- P occupying a lattice site of Si with additional H near the interface between a film of SiO2 and its Si(001) substrate, distance from interface 1 into the Si: 3.7 Å: DFT-r2SCAN (remark: one site in one model; a metastable level in HSE06; its depth differs with its charge; the same calculation in HSE06 missed its lab check) E(+1/0) − E_V, with E_V of Si 0.00 eV